Simulation summary

the aqueous cleavage of the Si-Br bond of SiH3-Br by water (helped by HF), 3 further explicit waters, etchant at 1 mol/L, associative path by LC-ωPBE-D3(BJ)/SMD//B3LYP-D4 (remark: this method missed its lab check; another of the molecules may react from a side branch more easily; another path, with a much lower barrier, may be taken instead; rough, as its top isn't a saddle) → free energy of activation ΔG_act (25 °C, max. rise from reactants or any prior minimum) 29.6 kJ/mol, log10 of the Eyring rate constant per bond (s⁻¹) at 25 °C and 1 M etchant 7.6
m-zirconia, interstitial N (Nᵢ), N↑ − N↓ equivalent to 1 μB at q = +4 and 0 μB at q = +3, higher-lying local minimum at q = +4 by HISS (remark: one charge is never the lowest (negative U); from an extrapolated curve; such values missed their lab check) → E_rel (q = +4, from the q = +3 geometry) 1.34 eV, HR factor, q = +4, starting at the q = +3 geometry 34
2H-tungsten disulfide, interstitial H paired with a W-site vacancy (Hᵢ–V_W), 2H polytype, lattice fixed to experiment, defect charge -2, point group Cs by hybrid DFT (HSE06) → bond length r(H–S) in the defect centre 1.350 Å
bare θ-TaN(0001), ending in Ta, Mo atom (in C6MoO6; bonded to 6 C, and to 2 Ta of the surface) of reacted Mo(CO)6 (split into C5MoO5 (on Ta) and CO (on Ta)), coverage 1.12 × 10¹⁴ cm⁻² by PBEsol ΔSCF on r2SCAN+rVV10 geometries (remark: not checked against measurements; the surface is metastable, as it has a lower form; other products may be lower; less sure for a transition metal in a compound) → Mo 3d5/2 core-level shift vs. Mo bonded to 6 C in gaseous molybdenum hexacarbonyl (adsorbate-free surface work function added) -1.69 eV
the gas-phase dissociation Pt(CO)3(SMe2) → Pt(CO)3 + Me2S by PBE0-D3(BJ)//ωB97X-D3(BJ) (remark: not checked against measurements) → dissociation energy at 0 K 0.55 eV
non-crystalline Ga-Zn oxide of metal composition Ga:Zn = 1:2, Zn atom (bonded to 4 O at 1.93 to 2.09 Å), defect-free, melt-quenched sample 6 by LAK on r2SCAN geometries (remark: such values missed their lab check; a learned potential made the glass; the sign means little, as η is near 1) → ⁶⁷Zn NMR quadrupolar coupling parameter C_Q 16.0 MHz
H₃PO₄-assisted hydrolysis of the Si-O bond of Si(CH₂CH₂CF₃)(OH)₂-OSiH₃ in water (cluster model of a low-k film or silane monolayer), with 3 extra explicit water molecules and 1 M etchant, via an associative route by LC-ωPBE-D3(BJ)/SMD//B3LYP-D4 (remark: this method missed its lab check) → Gibbs energy change ΔG for forming the prereaction complex from the separated reactants at 25 °C 34.3 kJ/mol, Gibbs free energy of the first intermediate (adduct) relative to the separated reactants at 25 °C 75.5 kJ/mol, free energy of intermediate 2 (an adduct) with respect to the isolated reactants at 25 °C 94.7 kJ/mol, Gibbs energy ΔG at 25 °C of transition state 3 (silicon–oxygen bond cleavage accompanied by hydrogen transfer) referenced to infinitely separated reactants 94.3 kJ/mol, Gibbs free energy of the product complex relative to the separated reactants at 25 °C 51.0 kJ/mol
α-alumina in R-3c, interstitial Ta (Taᵢ), charge 0, spin 1/2, about C1 symmetry, nucleus: Al with 5 O at 1.79 to 2.05 Å, 2.31 Å from the atom with the most spin by DD-PBE0 on HSE06 geometries → aluminum-27 nuclear quadrupole coupling eQV_zz/h -14.4 MHz, Voronoi spin population of the atom 0.008 electrons
interstitial hydrogen in amorphous indium germanium oxide (In:Ge = 5:1), 155-atom model no. 6, E_F = E_CBM, chemical potential from ½H₂ by HISS (remark: a learned potential made the glass; not checked against measurements) → site-minimum formation energy, charge +1 -1.09 eV, minimum E_form over sites (q = -1, non-hydride structures omitted at q = -1) 0.66 eV
Zn5/Ir(111), no chemical reaction with the support by r2SCAN+rVV10 (remark: this method missed its lab check) → total energy difference, heaped or upright configuration minus flat-lying configuration 0.62 eV
Al3Ir in P63/mmc, free-standing 0.82 nm diameter [0001] nanowire, 27 atoms per repeat, as Al20Ir7 by PBEsol on rescaled r2SCAN geometries (remark: partly reconstructed from the ideal cut) → DOS at E_F 0.330 states/(eV atom)
gas-phase dissociation SeH(OSiMe3) → SeH + OSiMe3 by r2SCAN-D4//ωB97X-D3(BJ) (remark: not checked against measurements) → dissociation energy at 0 K 2.51 eV
perovskite SrTiO3 with 2 Nd for Sr and 2 Al for Ti in 8 formula units, one quasi-random cell, stress-free, space group Cm, pseudocubic axes a ≤ b ≤ c by PBEsol on r2SCAN+rVV10 geometries (remark: not checked against measurements) → mean Nd Born charge Z* parallel to a 4.18 e, mean Born charge of neodymium in the b direction 4.04 e, mean cc component of the Born effective charge tensor of Nd 4.04 e, mean Sr Born charge Z* parallel to a 2.52 e, mean Born charge of strontium in the b direction 2.64 e, mean cc component of the Born effective charge tensor of Sr 2.64 e
amorphous InGaZnO4, Zn atom (bonded to 4 O; 3.95 Å from the defect) at an O vacancy holding one H (charge -1; as H on metal; the missing O was bonded to 2 Ga and 1 Zn; nearest metals Ga at 1.4 Å, Zn at 1.9 Å, Ga at 2.3 Å, Ga at 3.0 Å and Zn at 3.4 Å) by LAK on r2SCAN geometries (remark: such values missed their lab check; a learned potential made the glass; it may ionize in a larger cell; metals trap two of the electrons, and in HSE06 such forms are almost never as stable as charge +1) → ⁶⁷Zn NMR quadrupolar coupling parameter C_Q 16.9 MHz
hydroxylated β-Ga₂O₃ substrate, (010) face, OH site density 5.8 nm^-2 (terminal) and 5.8 nm^-2 (bridging), reaction O-SnBr3* + H2O → O-SnBr2(OH)* + HBr (co-reactant's ligand exchange; following O-H* + SnBr4 → O-SnBr3* + HBr; the grafted Sn is bonded to one O and two OH of the surface), 1.37 nm² supercell by ωB97M-V//r2SCAN+rVV10 (remark: not checked against measurements) → E_ads before reaction (negative = bound) -0.93 eV, reaction energy with both reactants and products at infinite separation 0.79 eV, energy of reaction from isolated reactants to isolated products, at the best site identified 0.44 eV
β-Si₃N₄(0001) slab capped with 6.0 NH₂/nm² and 6.0 NH/nm², etch step (*N)TiF3 + HCl(g) → *NH + TiClF3(g) (HCl breaking the last Ti-N back bond; once the site has reacted with 2 HF; Ti in place of the reacting Si atom; the site also has a dative bond to *NH; the site also has a dative bond to *NH2), cell area 1.50 nm² by transition-state theory on rev-vdW-DF2//r2SCAN+rVV10 (remark: r2SCAN+rVV10 missed its lab check on barriers; a higher saddle may lie on the way; a lower path may exist; a proton is already shared or passed in the adsorbed state; the reference surface relaxed to a lower form) → log10 of the rate constant in s⁻¹ for reaction from the adsorbed state at 25 °C -51.4, log10 of the rate constant in s⁻¹ for reaction from the adsorbed state at 250 °C -23.5, log10 of the rate constant in s⁻¹ for reaction from the adsorbed state at 600 °C -8.7
non-crystalline In-Ga oxide of metal composition In:Ga = 1:5, Ga atom (bonded to 4 O; 3.41 Å from the defect) at an O vacancy holding one H (charge -1; as H on metal; the missing O was bonded to 1 In and 2 Ga; nearest metals Ga at 1.8 Å, In at 2.1 Å, Ga at 2.1 Å, Ga at 3.4 Å and Ga at 3.6 Å) by DFT (r2SCAN) (remark: such values missed their lab check; a learned potential made the glass; metals trap two of the electrons, and in HSE06 such forms are almost never as stable as charge +1) → NQCC C_Q for Ga-71 -21.6 MHz, EFG asymmetry parameter η 0.20
an O vacancy near the interface of SiO2 on relaxed Si0.25Ge0.75(001), 1.4 Å into the amorphous SiO2 from interface 1, total charge 0, reaction: Si-Si + H2 → Si-H + H-Si by HISS (remark: one path at one site in one model; the reactants have a lower arrangement; not checked against measurements) → forward reaction barrier 2.80 eV
zincblende gallium phosphide in F-43m, Sb-on-Ga substitution (Sb_Ga), total spin moment of 0 μB in the +2 charge state and 1 μB in the +1 charge state by HISS + one-dimensional multiphonon theory with HSE06 coupling (remark: from an extrapolated curve; other routes probably dominate; such values missed their lab check badly, and real capture can be far faster) → direct multiphonon electron capture cross-section at 300 K, charge state +2 2.7e-23 cm²
H at an interstitial site of a-InGaSnZnO (In:Ga:Sn:Zn = 2:1:1:2), realization no. 4 of the 145-atom cell by HISS (remark: a learned potential made the glass; not checked against measurements) → depth of the (+1/-1) level below the conduction band edge with each charge state at its most stable site and only the hydride counted at -1 -0.64 eV, E_CBM − ε(+1/-1), each charge state in its own ground-state site -0.39 eV
Rh(111) (clean surface), N atom (in CH3N; bonded to C, and to 3 Rh of the surface) of the adsorbed product of the step NMe2* → NMe* + CH3* (earlier: NMe2 is adsorbed alone), coverage 1.01 × 10¹⁴ cm⁻² by r2SCAN ΔSCF on r2SCAN+rVV10 geometries (remark: not checked against measurements; the product may have lower forms) → core-level N 1s binding-energy shift (relative to N bonded to H and 2 C in gaseous HNMe2, after adding the adsorbate-free surface's work function) -1.74 eV, initial-state part of the N 1s shift (relative to N bonded to H and 2 C in gaseous HNMe2, after adding the adsorbate-free surface's work function) 3.12 eV, final-state (screening) part of the N 1s shift (relative to N bonded to H and 2 C in gaseous HNMe2, after adding the adsorbate-free surface's work function) -4.86 eV
reaction Cu(P(CH3)3)(acac)(g) + 1/2 [Al(N(CH3)2)3]2(g) → Cu(s) + Al(N(CH3)2)2(acac)(g) + P(CH3)3(g) + CH3NCH2(g) + 1/2 H2(g), acac: acetylacetonate by rev-vdW-DF2 (remark: this method missed its lab check, putting depositions too far uphill) → electronic energy of reaction 0.22 eV, Gibbs free energy of reaction at 200 °C and 1 bar partial pressure of each gas -1.47 eV, Gibbs free energy of reaction at 300 °C and 1 bar partial pressure of each gas -1.77 eV, Gibbs free energy of reaction at 400 °C and 1 bar partial pressure of each gas -2.07 eV
amorphous In-Zn oxide (In:Zn = 1:5), hydroxyl's O at interstitial H (charge -1; with two electrons trapped on metals) by HSE06 ΔSCF on r2SCAN geometries (remark: a learned potential made the glass; without the cell's charged background, about 0.2 eV higher per unit of positive charge; most sites may ionize in a larger cell; some sites include a lasting rearrangement of the glass; most sites are probably less stable than at charge +1) → O 1s ⟨ΔE_b⟩ over 24 sites (zero at the mean O binding energy of the film without defects) 1.10 eV, O 1s chemical shift with respect to the average O 1s binding energy in the defect-free film, lowest of 24 sites 0.09 eV, E_b(O 1s, highest of 24 sites) − E_b(O 1s, defect-free film mean) 1.94 eV, mean core-level binding-energy shift ΔE_B of O 1s (8 sites bonded to 1 In and 2 Zn, zero at the O average of the defect-free film) 1.25 eV, mean O 1s core-level binding-energy shift over the 3 sites bonded to 2 Zn (relative to the O mean in the defect-free film) 0.63 eV, mean O 1s core-level binding-energy shift over the 11 sites bonded to 3 Zn (relative to the O mean in the defect-free film) 1.20 eV
SiH2I2 adsorbed on Co/Si-terminated CoSi(100) precovered with 1.9 (Cp) per nm², 1.56 nm² cell by RPBE//rev-vdW-DF2 (remark: the same calculation in rev-vdW-DF2 missed its lab check on clean surfaces; it may split as it lands) → E_ads (negative if bound) -1.06 eV
Co(CO)3(NO) adsorbed on Co/Si-terminated CoSi2(110) by optB88-vdW//rev-vdW-DF2 (remark: the same calculation in rev-vdW-DF2 missed its lab check on binding energies; a bond is so stretched that an adsorbate may be little more than its pieces; a ligand is bound by another atom than usual) → adsorption Gibbs free energy ΔG_ads(T, p) at T = 200 °C and p = 10 Pa, harmonic approximation -0.92 eV, adsorption Gibbs free energy ΔG_ads(T, p) at T = 300 °C and p = 10 Pa, harmonic approximation -0.62 eV, adsorption Gibbs free energy ΔG_ads(T, p) at T = 400 °C and p = 10 Pa, harmonic approximation -0.32 eV
Cr/Al(111) (single adatom) by DFT (PBEsol) (remark: the same calculation in r2SCAN+rVV10 missed its lab check on metal adatoms) → adsorption energy referenced to the isolated gas-phase atom (negative if bound) -2.277 eV
interstitial P in amorphous Ru₅₀Ti₅₀, atom relaxed after insertion at the largest voids, unweighted mean over sites by PBEsol on r2SCAN geometries (remark: not checked against measurements; a learned potential made the glass; the glass settled further at some sites) → solution energy referenced to bulk P -2.22 eV, E_sol at the saddle point of the easiest hop, referenced to bulk P -1.27 eV
the 180° domain wall on (100) in polar orthorhombic (Pca21) HfO2, with the tetragonal pattern kept and the polar layers shifted by half a cell, at -1% biaxial strain across the polar axis by HSE06 on r2SCAN+rVV10 geometries (remark: not checked against measurements; no true barrier, as the top lies below an end in this method) → E_b for whole-wall migration by one step, oxygen staying within its cation tetrahedron -0.3 mJ/m²
Hf_Si near the o-phase Hf₀.₅Zr₀.₅O₂(100)/amorphous SiO₂ heterointerface, within a-SiO₂, 1.0 Å beyond interface 2, first shell of 5 O by hybrid DFT (HSE06) (remark: one site in one model) → total spin magnetization in charge state 0 0.00 μ_B, d(Hf–O), shortest bond of the Hf atom, q = 0 1.969 Å, IAO charge on the hafnium atom (q = 0) 1.57 e
α-cristobalite SiO2(101) with 4.9 Si-H per nm², C atom (in C5H9O2; bonded to 3 H and C; one of 2 alike) of reacted acetylacetone (enol) (turned into C5H9O2 (with H from the slab, on Si)), coverage 0.61 per nm² by PBEsol ΔSCF on r2SCAN+rVV10 geometries (remark: its lab check passed, but had no case like this; other products may be lower) → BE(C 1s) relative to E_vac of the surface prior to adsorption (single-line experimental calibration) 290.00 eV
bare C-type (bixbyite) In₂O₃(111), etch step *OH + *OH → *O + H2O(g) (H2O forming from OH and a neighbouring OH; once the site has reacted with 2 HF), cell area 1.78 nm² by r2SCAN+rVV10 (remark: not checked against measurements; the initial surface may have a lower form; the product is barely a minimum) → reaction energy with the products still on the surface, before desorption 1.50 eV
non-crystalline In-Zn oxide of metal composition In:Zn = 1:3, Zn atom (bonded to 3 O and 1 H; to 3 O without the defect; 1.66 Å from the defect) at interstitial H (charge -1; as H on metal; nearest metals Zn at 1.6 Å, Zn at 1.7 Å, Zn at 2.0 Å, Zn at 2.6 Å and Zn at 3.4 Å) by HSE06 on r2SCAN geometries (remark: such values missed their lab check; a learned potential made the glass; usually not the lowest form at this charge) → ⁶⁷Zn NMR quadrupolar coupling parameter C_Q 13.1 MHz